r2SCAN+U gives MgNiW2O8 in P1 an average electron effective mass of 7.20 m_0.
r2SCAN+U gives titanium(III) oxide in Immm an average electron effective mass of 2.30 m_0.
r2SCAN+U+rVV10 predicts that MgFeBr$_{4}$ in C2/m has an average electron effective mass of 2.10 m_0.
r2SCAN+rVV10 gives KNaTiS$_{3}$ in Cmcm an average electron effective mass of 0.91 m_0.
DFT-r2SCAN gives DyAgSe$_{2}$ in I4$_{1}$md an average electron effective mass of 0.23 m_0.
DFT-r2SCAN gives CsBe$_{2}$P$_{3}$O$_{10}$ in C2/c an average electron effective mass of 0.54 m_0.
DFT-r2SCAN gives Tl$_{2}$P$_{2}$S$_{6}$ in Immm an average electron effective mass of 1.10 m_0.
r2SCAN+U gives Tl2PbUBr8 in P-1 an average electron effective mass of 50.00 m_0.